[r2SCANh] Li3Y2AsP2 (space group R3m): net magnetic moment = 0.00 μB/atom